Computed values

Formula; Method; Distance to the nearest Pd atom (at its lowest site) [Å]; Height above the clean surface's outermost atom (at its lowest site) [Å]; Bader charge (at its lowest site) [e]; Magnitude of its Hirshfeld spin moment (at its lowest site) [μB]
a single P adatom on Pd(100); DFT-PBEsol; 2.19; 0.67; 0.39; 0.00